Calculations on the loss of one O atom from adsorbed RuO2 to the Al/Ru-terminated RuAl(110) surface, leaving RuO* and O* with rev-vdW-DF2 yield a Ru-O distance in the transition state (breaking bond) of 3.00 Å, a magnitude of the transition state's imaginary frequency (rigid slab) of 94 cm-1, a net Bader charge on the adsorbate in the transition state of -2.26 e and a zero-point correction to the forward barrier of -0.02 eV.
With rev-vdW-DF2, we obtain for the surface reaction Ru(acac)3(ads) → Ru(acac)2(ads) + acac(ads) on Ru(0001) at an initial Zn coverage of 15.7 nm⁻² (1.59 nm² cell, acac: acetylacetonate) (remark: DFT didn't follow the whole path) a Ru-O distance in the transition state (breaking bond) of 2.08 Å, a magnitude of the transition state's imaginary frequency (rigid slab) of 77 cm-1, a net Bader charge on the adsorbate in the transition state of -0.69 e and a zero-point correction to the forward barrier of -0.05 eV.